Within DFT (r2SCAN), ZnSiP (C2/m) is found to have an average on-site IFC (Zn) of 110 N/m, an average on-site IFC (Si) of 203 N/m and an average on-site IFC (P) of 187 N/m. Within DFT (r2SCAN), orthorhombic CrNdS3 (Pnma) is found to have an average on-site IFC (Nd) of 117 N/m, an average on-site IFC (Cr) of 175 N/m and an average on-site IFC (S) of 128 N/m. Within r2SCAN+rVV10, NH4In(C2O4)2·2H2O (P6222) is found to have an average on-site IFC (N) of 1036 N/m, an average on-site IFC (H) of 269 N/m, an average on-site IFC (In) of 249 N/m, an average on-site IFC (C) of 894 N/m and an average on-site IFC (O) of 468 N/m. Sc2InSe4 (Cmcm) was studied in DFT (r2SCAN), where its average on-site IFC (Sc) equals 103 N/m, its average on-site IFC (In) equals 48 N/m and its average on-site IFC (Se) equals 89 N/m. MnP-type zirconium monotelluride was studied in DFT (r2SCAN), where its average on-site IFC (Zr) equals 136 N/m and its average on-site IFC (Te) equals 133 N/m. monoclinic CaO8SnV2 (C2/m) was studied in DFT (r2SCAN), where its average on-site IFC (Ca) equals 106 N/m, its average on-site IFC (Sn) equals 406 N/m, its average on-site IFC (V) equals 810 N/m and its average on-site IFC (O) equals 256 N/m. Within DFT (r2SCAN), tetragonal N5Ta4 (I4/m) is found to have an average on-site IFC (Ta) of 290 N/m and an average on-site IFC (N) of 259 N/m. HgBeS2 (I-42d) was studied in DFT (r2SCAN), where its average on-site IFC (Hg) equals 75 N/m, its average on-site IFC (Be) equals 123 N/m and its average on-site IFC (S) equals 149 N/m. cubic Ca3In2O12Si3 (Ia-3d) was studied in DFT (r2SCAN), where its average on-site IFC (Ca) equals 131 N/m, its average on-site IFC (In) equals 303 N/m, its average on-site IFC (Si) equals 679 N/m and its average on-site IFC (O) equals 273 N/m. Within DFT (r2SCAN), Rb2RhF6 (P-3m1) is found to have an average on-site IFC (Rb) of 36 N/m, an average on-site IFC (Rh) of 757 N/m and an average on-site IFC (F) of 115 N/m. Within DFT (r2SCAN), monoclinic B3Ca4HoO10 (Cm) is found to have an average on-site IFC (Ca) of 144 N/m, an average on-site IFC (Ho) of 229 N/m, an average on-site IFC (B) of 627 N/m and an average on-site IFC (O) of 292 N/m. MgB (R-3m) was studied in r2SCAN+rVV10, where its average on-site IFC (Mg) equals 96 N/m and its average on-site IFC (B) equals 241 N/m. orthorhombic HfMgMnSe4 (Imma) was studied in DFT (r2SCAN), where its average on-site IFC (Mg) equals 87 N/m, its average on-site IFC (Mn) equals 62 N/m, its average on-site IFC (Hf) equals 138 N/m and its average on-site IFC (Se) equals 107 N/m. cubic Ca6HfS8 (Fm-3m) was studied in DFT (r2SCAN), where its average on-site IFC (Ca) equals 91 N/m, its average on-site IFC (Hf) equals 174 N/m and its average on-site IFC (S) equals 105 N/m. Within r2SCAN+U, rhombohedral Ca4CoO6 (R-3c) is found to have an average on-site IFC (Ca) of 143 N/m, an average on-site IFC (Co) of 479 N/m and an average on-site IFC (O) of 162 N/m. Within DFT (r2SCAN), orthorhombic AsCaNaO4 (Pnma) is found to have an average on-site IFC (Na) of 58 N/m, an average on-site IFC (Ca) of 139 N/m, an average on-site IFC (As) of 806 N/m and an average on-site IFC (O) of 248 N/m. Within DFT (r2SCAN), hexagonal AgCoS2 (P63/mmc) is found to have an average on-site IFC (Ag) of 79 N/m, an average on-site IFC (Co) of 286 N/m and an average on-site IFC (S) of 200 N/m. cubic O8Sr6Zr (Fm-3m) was studied in DFT (r2SCAN), where its average on-site IFC (Sr) equals 126 N/m, its average on-site IFC (Zr) equals 336 N/m and its average on-site IFC (O) equals 121 N/m. trigonal CeLi2N2 (P-3m1) was studied in DFT (r2SCAN), where its average on-site IFC (Li) equals 70 N/m, its average on-site IFC (Ce) equals 260 N/m and its average on-site IFC (N) equals 123 N/m. trigonal CeLi3Sb2 (P-3m1) was studied in DFT (r2SCAN), where its average on-site IFC (Li) equals 37 N/m, its average on-site IFC (Ce) equals 88 N/m and its average on-site IFC (Sb) equals 83 N/m. orthorhombic LiNaTe (Pnma) was studied in r2SCAN+rVV10, where its average on-site IFC (Na) equals 27 N/m, its average on-site IFC (Li) equals 36 N/m and its average on-site IFC (Te) equals 63 N/m. Within r2SCAN+rVV10, Al2Si2O5(OH)4 (P1) is found to have an average on-site IFC (Al) of 347 N/m, an average on-site IFC (H) of 288 N/m, an average on-site IFC (Si) of 788 N/m and an average on-site IFC (O) of 424 N/m. BaHo2O4 (Pnma) was studied in DFT (r2SCAN), where its average on-site IFC (Ba) equals 124 N/m, its average on-site IFC (Ho) equals 233 N/m and its average on-site IFC (O) equals 139 N/m. monoclinic MnO6Si2Sr (C2/c) was studied in r2SCAN+U, where its average on-site IFC (Sr) equals 125 N/m, its average on-site IFC (Mn) equals 146 N/m, its average on-site IFC (Si) equals 716 N/m and its average on-site IFC (O) equals 303 N/m. monoclinic Cu2ZnSiS4 (copper zinc silicon sulfide) (Pc) was studied in DFT (r2SCAN), where its average on-site IFC (Cu) equals 65 N/m, its average on-site IFC (Zn) equals 109 N/m, its average on-site IFC (Si) equals 282 N/m and its average on-site IFC (S) equals 176 N/m. Within r2SCAN+rVV10, tetragonal CaLa2Se4 (I-42d) is found to have an average on-site IFC (Ca) of 59 N/m, an average on-site IFC (La) of 109 N/m and an average on-site IFC (Se) of 87 N/m. Within DFT (r2SCAN), rhombohedral B2BiCaO6 (R-3) is found to have an average on-site IFC (Ca) of 121 N/m, an average on-site IFC (Bi) of 240 N/m, an average on-site IFC (B) of 572 N/m and an average on-site IFC (O) of 281 N/m. Within r2SCAN+U, BaNiAtO6 (C2) is found to have an average on-site IFC (Ba) of 83 N/m, an average on-site IFC (Ni) of 365 N/m, an average on-site IFC (At) of 683 N/m and an average on-site IFC (O) of 190 N/m. Within r2SCAN+U, rhombohedral CrO6ScSr3 (R-3c) is found to have an average on-site IFC (Sr) of 131 N/m, an average on-site IFC (Sc) of 274 N/m, an average on-site IFC (Cr) of 385 N/m and an average on-site IFC (O) of 161 N/m. monoclinic FFeO3Te (P21/c) was studied in r2SCAN+U, where its average on-site IFC (Fe) equals 269 N/m, its average on-site IFC (Te) equals 443 N/m, its average on-site IFC (O) equals 215 N/m and its average on-site IFC (F) equals 109 N/m. tetragonal BaCu2O2 (I41/amd) was studied in DFT (r2SCAN), where its average on-site IFC (Ba) equals 81 N/m, its average on-site IFC (Cu) equals 180 N/m and its average on-site IFC (O) equals 183 N/m. Within DFT (r2SCAN), genthelvite (Be3O12SSi3Zn4) is found to have an average on-site IFC (Zn) of 165 N/m, an average on-site IFC (Be) of 265 N/m, an average on-site IFC (Si) of 759 N/m, an average on-site IFC (O) of 340 N/m and an average on-site IFC (S) of 153 N/m.